Calculated properties

compound, space group, system, method, remark, result
an N vacancy near the interface of SiO2 on the polar faces of GaN, -, "5.9 Å into the GaN from interface 2, the N face, (000-1), of GaN against SiO2", r²SCAN, one site in one model; shallow levels aren't counted, charge state stable throughout the band gap of GaN 1 e
clean Al(111), -, "Si atom (in SiH2; bonded to 2 H, and to 2 Al of the surface) of the adsorbed product of the step SiH3* → SiH2* + H* (earlier: SiH4 dissociates at its bond to H), surface coverage 0.91 nm⁻²", RPBE ΔSCF on r²SCAN+rVV10 geometries, "its lab check passed, but had no case like this; the product may have lower forms", "Si 2p3/2 binding energy (referenced to the Fermi level, calibrated to one measured line) 98.91 eV"
Pd2Si, P-62m, "Fe2P-type structure, in shear on (01-10) along [0001], other stresses relaxed", RPBE, the same calculation in r2SCAN missed its lab check; in r2SCAN an instability sets in before the peak, theoretical shear strength at the first true-stress peak 11.5 GPa
amorphous oxide of Ga and Zn in the atomic ratio 2:1, -, "Ga atom (bonded to 4 O; 3.18 Å from the defect) at interstitial H (charge -1; as a hydroxyl; nearest metals Ga at 2.4 Å, Zn at 2.5 Å, Zn at 2.7 Å, Ga at 3.2 Å and Ga at 3.2 Å)", r²SCAN, "not checked against measurements; a learned potential made the glass; metals trap two of the electrons; without the cell's charged background, about 0.2 eV higher per unit of positive charge; with the core hole its sign may differ", "initial-state Ga 1s core-level binding energy shift relative to the Ga average in the defect-free film 0.34 eV; Ga 1s binding energy shift without final-state effects, relative to the same atom in the absence of the defect 0.00 eV"
Si on C's site near the interface of nitrided SiO2 on 4H-SiC(11-20), -, "2.1 Å into the 4H-SiC from interface 2, at a site bonded to 4 Si", HSE06, one site in one model; this method missed its lab check, "isotropic Si-29 hyperfine coupling constant of the atom with the largest spin density, charge state +1 1.9 MHz"
"α-cristobalite SiO2(101) with 4.9 single silanols per nm², then modified (OH replaced by Cl: 1.2 per nm²)", -, "recoil ejection of Si from the surface, 1.63 nm² slab at 0 K, Si launched along the outward normal from 2.77 Å below the top atom, 4 bonds to substrate O", r²SCAN+rVV10 on r²SCAN geometries, not checked against measurements, "unrelaxed binding energy of Si (cost of removal as a neutral atom, all atoms fixed) 21.70 eV"
"ZnEt2 adsorbed on GaAs(100)-(2×2), ending in As dimers with one H each", -, "molecular adsorbate, areal density 0.78 nm⁻²", rev-vdW-DF2//r²SCAN+rVV10, not checked against measurements, adsorption energy (negative if bound) -0.56 eV
interfacial Ge dangling bond (Si₂Ge back-bonds) at SiO2 on unstrained Si0.25Ge0.75(001), -, "0.9 Å into the Si0.25Ge0.75 from interface 1, total charge 0, reaction: Ge• + HF → Ge-F + H", HSE06 + transition-state theory with a kT/h prefactor, "one path at one site in one model; the released atom ends up bonded, not free; an end point may not be fully relaxed; not checked against measurements", "decadic logarithm of the forward rate constant in 1/s, corrected for zero-point energy, at 125 °C -1.3; decadic logarithm of the forward rate constant in 1/s, corrected for zero-point energy, at 400 °C 4.7"
amorphous In-Ga-Zn-O (In:Ga:Zn = 2:1:3), -, "O atom (neighbours Zn at 1.83 Å (which has 4 O), Zn at 1.87 Å (4 O), In at 2.08 Å (5 O)), quenched structure 7, no defects, broadening of 1 eV, energy axis shifted so the ZnO peak matches experiment", r²SCAN with a full core hole, not checked against measurements; a learned potential made the glass, "O K-edge XANES peak height (absolute cross section, peak 1 of 4) 0.84 Mb; O K-edge XAS peak cross-section (peak 2 of 4) 0.86 Mb; photoabsorption cross-section σ at the 3rd of 4 O K-edge peaks 0.59 Mb; cross section at the 4th of 4 maxima in the O K-edge XANES 0.47 Mb"
4H-carborundum, -, "scandium–oxygen defect pair (Sc_Si–O_C), hexagonal C site plus cubic (k) Si site, M(q = 0) = 1 μ_B, M(q = -1) = 0 μ_B", HSE06, such values missed their lab check, "ΔE_rel at q = 0, initial geometry q = -1 0.66 eV; Huang–Rhys factor S for relaxation in charge state 0 from the geometry of charge state -1 16; effective phonon energy ħΩ in charge state 0, along the 0/-1 configuration coordinate 38 meV; ΔE_rel at q = -1, initial geometry q = 0 0.54 eV; Huang–Rhys factor S for relaxation in charge state -1 from the geometry of charge state 0 11; effective phonon energy ħΩ in charge state -1, along the 0/-1 configuration coordinate 45 meV"
beta-trisilicon tetranitride, "P6_3/m, No. 176", "hydrogen–germanium defect pair (H_i–Ge_Si), net spin moment: 0 μB for charge +1, 1 μB for charge 0", HSE06, it has rearranged away from the named sites; one charge is never the lowest (negative U); from an extrapolated curve; such values missed their lab check, "ΔE_rel at q = 0, initial geometry q = +1 3.26 eV"
ordered Hf0.5Zr0.5O2, "Pc, No. 7", "tantalum on the hafnium site (Ta_Hf), net spin moment: 1 μB for charge 0, 2 μB for charge -1", HSE06, -, "generalized coordinate change ΔQ, charge states 0/-1 1.45 amu^½ Å; max. atomic displacement, 0/-1 0.15 Å"
amorphous In-Ga-Zn-O (In:Ga:Zn = 4:1:1), -, "O atom (neighbours In at 2.19 Å (which has 6 O), In at 2.21 Å (4 O), In at 2.23 Å (6 O), In at 2.23 Å (6 O); 2.85 Å from the defect) at interstitial H (charge -1; as H on metal; nearest metals In at 1.8 Å, In at 3.1 Å, In at 3.4 Å, In at 3.5 Å and In at 3.5 Å)", LAK ΔSCF on r²SCAN geometries, "not checked against measurements; a learned potential made the glass; usually not the lowest form at this charge; without the cell's charged background, about 0.2 eV higher per unit of positive charge", O 1s core-level binding energy shift relative to the O average in the defect-free film -0.43 eV
monoclinic gallia, -, "magnesium–chlorine defect pair (Mg_Ga–Cl_O), ground-state structure at each charge state q", HSEsol, not checked against measurements, lowest principal elastic dipole moment at charge 0 (positive sign: defect expands the lattice) 11.9 eV; intermediate eigenvalue of the elastic dipole tensor in charge state 0 (positive for lattice expansion) 13.5 eV; maximum eigenvalue of the elastic dipole tensor P_ij for q = 0 (positive = expansive) 17.0 eV
Nb4N3, "I4/mmm, No. 139", "vacancy-mediated migration of bismuth, Nb-site species + V_Nb pair, chemical-potential range cut off by elemental precipitation or spontaneous vacancies, stability against other compounds not imposed", optB86b-vdW on r²SCAN geometries, the same calculation in r2SCAN missed its lab check; diffusion in real samples may be far faster, activation energy for diffusion including vacancy formation in the niobium-rich limit 5.04 eV; activation energy for diffusion including vacancy formation in the nitrogen-rich limit 3.03 eV
cubic indium sesquioxide, -, "molybdenum–magnesium defect pair (Mo_In–Mg_In), charge +1, spin 1/2, on the In site with 6 O at a mean 2.18 Å and the In site with 6 O at a mean 2.19 Å, about C1 symmetry, nucleus: Mo with 6 O at 1.81 to 2.20 Å, part of the defect and with the most spin", DD-PBE0 on HSE06 geometries, not checked against measurements, ⁹⁵Mo quadrupolar coupling constant C_Q -4.40 MHz
monoclinic HfO2, P21/c, "Ca on Hf's site next to interstitial F, net spin 1 μB at charge -2 and 0 μB at charge -3, in a metastable form at charge -2", HSE06, "one charge is never the lowest (negative U); the host also self-traps holes; from an extrapolated curve; such barriers missed their lab check, and real ones can be far lower", "classical barrier to hole trapping by the defect in charge state -3, from configuration-coordinate curves 0.03 eV; hole capture barrier from Marcus theory (initial charge state -3) 0.01 eV"
a parallel bilayer of WSi2N4 sliding from AbBcBbA BcCaCcB to AbBcBbA CaAbAaC stacking, -, "under a vertical pressure of 2 GPa, sites lettered from the bottom, anions in capitals", r²SCAN+rVV10, this method missed its lab check, shear soliton width (Frenkel-Kontorova model) 5.90 nm
N2H4* → 2 NH2* step on the Rh(211) surface at an EtCp precoverage of 1.7 per nm², -, surface cell area 1.78 nm², harmonic transition-state theory on optB88-vdW//rev-vdW-DF2, the same calculation in rev-vdW-DF2 missed its lab check on clean surfaces' barriers; any barrier to entering the layer is left out, "log10 γ (reaction probability per gas-phase collision with the surface, no blocking by the layer, 300 °C) 0.0"
reaction AlH3(N(CH3)3)* → AlH3* + N(CH3)3* on Al-terminated Al3Ti(110) precovered with 10.0 Cl per nm², -, surface cell area 1.4 nm², r²SCAN+rVV10//rev-vdW-DF2, "the same calculation in rev-vdW-DF2 missed its lab check on clean surfaces' barriers; the surface itself rearranges; an adsorbed state may be short-lived; it may split as it lands; the layer has a lower arrangement that the search missed; the barrier may be too high, as the path starts above the reactants' lowest state; the saddle has no imaginary mode on a rigid slab; the layer rearranges into a higher form than its reference, and a lower one may exist; may include a further rebuilding of the surface", transition-state energy relative to the adsorbed reactant 1.97 eV
monoclinic zirconium oxide, -, "tantalum–gallium defect pair (Ta_Zr–Ga_Zr), charge -1, spin 1/2, about C1 symmetry, nucleus: Ga with 6 O at 1.92 to 2.23 Å, part of the defect, 3.71 Å from the atom with the most spin", r²SCAN on HSE06 geometries, the isotropic part lacks core polarization; in a test radical the isotropic part was over 25% off the all-electron value, ⁶⁹Ga isotropic hyperfine coupling 38.0 MHz; dipolar hyperfine coupling T(⁶⁹Ga) (A∥ = A_iso + 2T) 0.57 MHz
bixbyite yttrium(III) oxide, -, "silicon–silicon defect pair (Si_Y–Si_Y), charge +2, C1 symmetry, local vibrational mode: the 2nd highest of 8", PBEsol at r²SCAN's lattice, "its lab check passed, but had no case like this", wave number within the harmonic approximation 791 cm⁻¹
interstitial oxygen near the interfaces of a Hf0.5Zr0.5O2/SiO2 bilayer dielectric on Si(001), -, "0.3 Å into the amorphous Hf0.5Zr0.5O2 from interface 2, the first interface of SiO2 with Hf0.5Zr0.5O2, bonded to 1 Hf + 1 O + 1 Zr at charge 0, bonded to 1 Si + 1 Zr at charge -2", TASK, one site in one model; one charge is only metastable; the defect moves or rebonds away from this site; the same calculation in HSE06 missed its lab check, (0/-2) charge transition level above the Si VBM -1.52 eV
Mg substituted for one N atom 0.8 Å below the N-terminated ε-TaN(10-11) surface, -, Mg displaced from the lattice site after relaxation, rev-vdW-DF2, "this method missed its lab check on pure metals; reference state: metastable, as a structure with a displaced host atom lies over 1 eV lower", "seg. energy (ref. like site at depth 4.8 Å, negative favors this site) -8.74 eV"
cristobalite-like germanium(IV) selenide, "I-42d, No. 122", ruthenium on the germanium site (Ru_Ge), DD-RSH-CAM, a lower state may be missing, 300 K emission peak width (FWHM) for capture of a VBM hole by the -1 charge state 0.37 eV
the reaction Ni(dmap)2* → Ni(dmap)* + dmap* on Ni/Si-terminated NiSi(010) (axes b < a < c), -, dmap: 1-dimethylamino-2-propoxide, r²SCAN+rVV10//rev-vdW-DF2, the same calculation in rev-vdW-DF2 missed its lab check; the top lies below the separated reactants or products, transition-state energy relative to the adsorbed reactant -0.08 eV; transition-state energy referenced to the vapor-phase reactant -4.08 eV
the reactant complex of the gas-phase protolysis MoH2(EtCp)2 + HCOOH → MoH(EtCp)2(HCOO) + H2, -, singlet, r²SCAN-D4//ωB97X-D3(BJ), not checked against measurements, H − H(separated reactants) at 298 K -40.3 kJ mol⁻¹
"(111)-oriented Si slab with one Si-H bond per top atom, to which 3.5 HCl per nm² is then added", -, "recoil ejection of SiH3 from the surface, T = 0 K, supercell area 1.15 nm², one trajectory following a 3.985 eV outward normal recoil of the whole SiH3 species, with its Si atom 0.89 Å deeper than the topmost atom and 1 Si–Si bond to the surface", r²SCAN molecular dynamics, -, force on the SiH3 group directed back towards the surface at 10.48 fs 2.06 eV/Å; force on the SiH3 group directed back towards the surface at 23.16 fs 2.02 eV/Å; force on the SiH3 group directed back towards the surface at 38.56 fs 1.69 eV/Å; force on the SiH3 group directed back towards the surface at 60.56 fs 0.96 eV/Å; force on the SiH3 group directed back towards the surface at 91.36 fs 0.41 eV/Å
clean amorphous Al2O3 surface, -, "one impact of a neutral 25 eV H atom, impinging along the normal, 0.1 Å from the highest Al atom, its line 0.10 Å from an Al 0.5 Å down from the top and 1.69 Å from an O at the top, 0 K slab, depth counted downward from the host's highest atom, negative above it", r²SCAN molecular dynamics, "one trajectory, not a mean; a learned potential made the glass", kinetic energy carried by the projectile 0.1 fs into the trajectory 25.05 eV; kinetic energy carried by the projectile 1 fs into the trajectory 25.13 eV; kinetic energy carried by the projectile 1.9 fs into the trajectory 25.24 eV; kinetic energy carried by the projectile 2.9 fs into the trajectory 23.38 eV; kinetic energy carried by the projectile 4.1 fs into the trajectory 0.57 eV; kinetic energy carried by the projectile 4.5 fs into the trajectory 4.13 eV
the reaction TaCl* → Ta* + Cl* on Al-terminated Al3Ta(110) precovered with 17.2 Al per nm², -, 1.4 nm² cell, harmonic transition-state theory on rev-vdW-DF2, "this method missed its lab check on clean surfaces' barriers; the surface itself rearranges; an adsorbed state may be short-lived; a lower path, on which other bonds change too, may exist", "lg(k_rev/s⁻¹) at 300 °C, site-normalised, unit coverages 11.7"
amorphous Ga-Zn oxide (Ga:Zn = 5:1), -, "O atom (bonded to 2 Ga and 1 Zn; 3.70 Å from the defect) at interstitial H (charge -1; as a hydroxyl; nearest metals Ga at 2.4 Å, Zn at 2.5 Å, Zn at 2.5 Å, Ga at 2.6 Å and Ga at 2.7 Å)", r²SCAN, "not checked against measurements; a learned potential made the glass; metals trap two of the electrons; includes a lasting rearrangement of the glass; without the cell's charged background, about 0.2 eV higher per unit of positive charge; with the core hole its sign may differ", "initial-state O 1s core-level binding energy shift relative to the O average in the defect-free film 0.20 eV; O 1s binding energy shift without final-state effects, relative to the same atom in the absence of the defect 0.05 eV"
"otherwise hydrogen-covered, 2×1-reconstructed (001) surface of silicon", -, "reaction F* + H* → HF(g) (recombinative desorption) at facing atoms of two dimer rows (Ge-F and Ge-H), 2.36 nm² supercell", rev-vdW-DF2//r²SCAN+rVV10, "not checked against measurements; a state with two lone dangling bonds may have a lower, spin-polarized form", energy of reaction including desorption of the gaseous product 2.02 eV; ΔE to the adsorbed products (before desorption) 1.62 eV; desorption energy E_des of the gaseous product 0.41 eV